Computed values

compound; symmetry; case; method; remark; result
MnPd2Ni; Pmm2; +5.4% shear strain between [100] and [010]; PBE; -; "near-Fermi-level density of states (DOS, window half-width ≈ 0.2 eV) 1.145 states/eV per atom; avg. Fermi velocity vF 2.347 10⁵ m/s; electron spin polarization in an energy window around EF -2.31 %; highest spin magnetic moment among all atomic sites 3.545 μ_B"
VHfTaS6; P3m1; +2% uniaxial strain along [1-100]; PW91; -; "near-Fermi-level density of states (DOS, window half-width ≈ 0.2 eV) 0.360 states/eV per atom; electron spin polarization in an energy window around EF 41.79 %; highest spin magnetic moment among all atomic sites 1.104 μ_B"
Ba2NbSnSe6; P4/mmm; -; r²SCAN; doubtful; near-Fermi-level density of states (DOS, window half-width ≈ 0.2 eV) 0.180 states/eV per atom
TaNbN2; Pmma; -0.5% uniaxial strain along [010]; vdW-DF; -; near-Fermi-level density of states (DOS, window half-width ≈ 0.2 eV) 0.180 states/eV per atom